[PET-MAD-S 1.6 (machine-learned potential)] Ir4LaCaAs4 in P4/mmm, (001) biaxial strain, ε = +3%: energy relative to the unstrained cell = 19.89 meV/atom, mean in-plane stress, positive in tension = 5.064 GPa
[PET-OMat-S (machine-learned potential)] WZrGe in P4/nmm: volume = 18 Å³/atom
[DFT-PBEsol] Pt12Cr3Mn in Im-3m: density of states within about 0.4 eV of the Fermi level = 1.065 states/eV per atom, spin polarisation near the Fermi level = 56.56 %, shear modulus (Hill average) = 104.8 GPa, Young's modulus (Hill average) = 277.1 GPa, elastic constant C11 = 367.3 GPa, elastic constant C12 = 207.2 GPa
[MS-PBEl] FeLaSi3 in I4mm, -1.5% strain applied along the [110] axis: calculated band gap = 0.0 eV
[MACE-MPA-0 (machine-learned potential)] CuPb2O2ClBr in I4mm: elastic constant C44 = 6.08 GPa, Poisson's ratio (Hill average) = 0.262, longitudinal speed of sound in a polycrystal = 2.562 km/s, transverse speed of sound in a polycrystal = 1.454 km/s, elastic Debye temperature = 174.1 K
[rev-vdW-DF2] Zr2Hf2Se7Te in Pm: volume = 26 Å³/atom
[r2SCAN+rVV10] MoNbTi2Se8 in Cm: net moment = 0.1 μB/atom
[hybrid DFT (HSE06)] Zn2Os2LaC in P4/mmm (remark: without LO-TO splitting): top optical phonon = 522 cm-1
[MACE-MPA-0 (machine-learned potential)] CrNb2Si6 in C222: bulk modulus = 207 GPa
[HSE06+D3] C12H12N2O2 in P-1, P = 3 GPa: volume = 8 Å³/atom
[MACE-MPA-0 (machine-learned potential)] FeGaCu2O4 in P-6m2: elastic constant C44 = 29.85 GPa, Poisson's ratio (Hill average) = 0.325, longitudinal speed of sound in a polycrystal = 6.019 km/s, transverse speed of sound in a polycrystal = 3.064 km/s, elastic Debye temperature = 450.6 K
[DFT-PBEsol] Ga2Mn5Ge in I-4m2 (remark: not the ground state): net moment = 0.0 μB/atom
[DFT (r2SCAN)] CuHfSiP in P4/nmm: density of states within about 0.2 eV of the Fermi level = 0.155 states/eV per atom
[HISS] Ni6PtCo in P-6m2: volume = 13 Å³/atom
[rev-vdW-DF2] Cd2SO4 in P2/c: calculated smallest direct gap = 2.397 eV
[MACE-MPA-0 (machine-learned potential)] TiAlTa2O8 in P2: volume = 11 Å³/atom
[DFT (r2SCAN)] Hf2ZrWNi2Si6 in Cm (remark: doubtful: the average over energy may be far from the value at the Fermi level itself, and can even change the other way): density of states within about 0.4 eV of the Fermi level = 0.517 states/eV per atom
[DFT (r2SCAN)] ReCsF6 in R-3: calculated band gap = 0.0 eV
[BLYP] FeCo7 in Pmmm: net moment = 1.7 μB/atom
[hybrid DFT (HSE06)] SnLiRbF6 in P312: mean electron mass = 0.72 m_e
[DFT-PBEsol] NbLu3O7 in Cmcm: energy of formation = -3.3 eV/atom
[DFT (LDA)] β-SnSe in Cmcm, +1% strain applied along the [001] axis (remark: doubtful: the gap is so narrow that the bands may be crossed or inverted): calculated smallest direct gap = 0.290 eV; vs observed: unstrained SnSe (Pnma): smallest direct gap = 1.3 eV (bulk)
[DFT (r2SCAN)] VTaTi2N2 in P4mm, under biaxial strain of -1.5% in the (100) plane, other dimensions fixed: mean distance to the nearest neighbour = 1.992 Å, shortest distance from Ta to its first shell of neighbours = 2.073 Å, longest distance from Ta to its first shell of neighbours = 2.073 Å
[PBEsol+U] FeTl2BiO6 in R3 (remark: not the ground state): largest spin moment on one atom = 4.126 μB